Simulation summary

Crystal & Symmetry & Case & Method & Distance from the F atom to its nearest neighbour, Bi (charge +1) [Å] & Displacement of the F atom from the lattice site (charge +1) [Å] & Distance from the F atom to its nearest neighbour, Bi (charge -1) [Å] & Displacement of the F atom from the lattice site (charge -1) [Å] \\
\hline
Bi3SbTe6 & R-3m & F on Te's site, an ordered alloy, on the 3a site with 6 Bi neighbours at a mean 3.26 Å & r²SCAN+rVV10 & 2.48 & 1.21 & 2.55 & 1.30 \\